First-principles data

Q: What does r2SCAN+rVV10 give for a manganese-on-tin substitution (Mn_Sn) in 4H-tin disulfide (1-in-18 replacement)?
A: The substitution energy is -0.5 eV.

Q: What does mBEEF give for NaMg₇C₁₂ in P-1 (long dopant–dopant distance)?
A: The theoretical gap between filled and empty levels is 0.000 eV.

Task: estimate the optB86b-vdW result for a (100) film of Pt4In (about 9 Å thick ({310} on the underlying cubic axes), with Pd for the outermost Pt).
Answer: work function 4.9 eV

Task: estimate the HSE06 hybrid DFT result for CsVI3 in P63/mmc (remark: not the ground state).
Answer: lattice constant a 8.277 Å and lattice constant c 7.006 Å
Experiment gives it a = 8.124, c = 6.774 Å (BaNiO3 type, 293 K, neutron powder diffraction).

Q: What does HSE06 hybrid DFT give for a germanium-on-aluminum substitution (Ge_Al) in L12 Pt₃Al (1-in-8 replacement)?
A: The substitution energy is 1.7 eV.

Task: estimate the DFT (PBEsol) result for neutral aluminum on the arsenic site (Al_As) (next to 3 Al and 1 In) in ordered In₀.₂₅Al₀.₇₅As₀.₇₅Sb₀.₂₅ in Amm2 (32 atoms per supercell, pure elements as reference).
Answer: defect formation energy 3.0 eV

Q: What does HSE06 hybrid DFT give for the FeCo₂Ni(110) surface in P4mm (3.5-Å-thick slab)?
A: The density of states within about 0.2 eV of the Fermi level is 0.225 states/eV per atom, the spin polarisation near the Fermi level is 1.69 % and the largest spin moment on one atom is 3.307 μB.

Q: What does r2SCANh give for Sc₂IrBiO₈ in Cmmm (remark: not the ground state)?
A: The theoretical widest gap near the Fermi level is 1.284 eV, the theoretical gap between filled and empty levels is 1.284 eV and the largest spin moment on one atom is 1.186 μB.

Task: estimate the BEEF-vdW result for neutral tungsten on the platinum site (W_Pt) (site 2 of 5) in WPt₁₄Pd in P4/mmm (32 atoms per supercell, pure elements as reference).
Answer: defect formation energy -0.1 eV

Task: estimate the HSE06 hybrid DFT result for Br substituting for I (site 4 of 5) in Cs2Hg3I8 in P1 (1 in 16).
Answer: theoretical widest gap near the Fermi level 2.823 eV and theoretical gap between filled and empty levels 2.823 eV

Task: estimate the HSE06 hybrid DFT result for a chlorine-on-selenium substitution (Cl_Se) in Ba₃InSe₄Br in Fmmm (1-in-16 replacement).
Answer: lattice constant a 12.45 Å, lattice constant b 12.38 Å, lattice constant c 15.16 Å, mean distance from the doped site to its nearest neighbour 2.926 Å and change in volume per atom 1.606 %

Task: estimate the rMS-RPBEl result for the AuSn₄Sb₃(010) surface in Pmn2₁ (8.0-Å-thick slab).
Answer: theoretical band gap 0.4 eV

Task: estimate the DFT (PBEsol) result for a tantalum-on-iron substitution (Ta_Fe) in B2 iron monoaluminide (1-in-16 replacement).
Answer: substitution energy 1.3 eV

Q: What does HSE06 hybrid DFT give for LaPtInGa2 in P4/nmm?
A: The density of states within about 0.2 eV of the Fermi level is 0.361 states/eV per atom.

Task: estimate the DFT (PBEsol) result for Na₃TaS₄ (sodium tetrathiotantalate) in I-42m.
Answer: energy of formation -1.1 eV per atom

Task: estimate the r2SCAN meta-GGA result for the (110) surface of SrZrPd2 in P4/mmm (7.2 Å film).
Answer: surface energy 0.9 J/m²

Task: estimate the DFT (PBEsol) result for a slab model of the (001) surface of Zr₃As₂ (thickness: approx. 10 Å).
Answer: lattice constant a 3.718 Å, lattice constant b 10.48 Å, mean distance to the nearest neighbour 2.693 Å and height between the outermost atoms 8.833 Å

Q: What does TM give for Nb₂WAlC₂ in P6₃mc?
A: The density of states within about 0.4 eV of the Fermi level is 0.403 states/eV per atom.

Q: What does MS1 give for a neutral vacant niobium site (Va_Nb) in NbVMo₂ in Fm-3m (simulation box of 32 atoms)?
A: The density of states within about 0.4 eV of the Fermi level is 0.785 states/eV per atom.

Q: What does r2SCAN meta-GGA give for a neutral vacant sulfur site (Va_S) (site 1 of 3) in ordered Cd₀.₅Zn₀.₅S₀.₅Se₀.₅ in Pmm2 (simulation box of 24 atoms)?
A: The mean outward shift of the defect site's first shell of neighbours is -0.236 Å and the largest shift of a host atom is 0.644 Å.

Q: What does HSE12s give for beta-Ti₃Au?
A: The density of states within about 0.4 eV of the Fermi level is 0.702 states/eV per atom.

Q: What does r2SCAN meta-GGA give for the Zr₃MnAl₃Si₂(10-10) surface in P-62m (11.4-Å-thick slab)?
A: The surface energy is 1.7 J/m².

Q: What does r2SCAN meta-GGA give for a (010) film of Ta2NbAsP2 (about 15 Å thick ({10-10} on the underlying hexagonal axes), with W for the outermost Ta)?
A: The theoretical band gap is 0.0 eV.

Task: estimate the PBEsol+DMFT result for an oxygen-on-fluorine substitution (O_F) (site 1 of 3) in CuSiF₆ (copper fluorosilicate) in P-1 (dopant: O, 16.7%).
Answer: largest lasting moment of a d shell in the paramagnet 1.921 μB and largest instantaneous moment of a d shell 1.940 μB